DFT results

| crystal | symmetry | case | method | E_f [eV] |
|---|---|---|---|---|
| monoclinic ordered Sc0.75Ga0.25N | C2/m | neutral N vacancy (next to 1 Ga and 5 Sc), 32-atom cell, from the pure elements | DFT (PBEsol) | 3.22 |
| rhombohedral Ga2AlB2As5 | R3m | neutral As vacancy (next to 4 B), 30-atom cell, from the pure elements | MACE-MPA-0 (machine-learned potential) | 2.19 |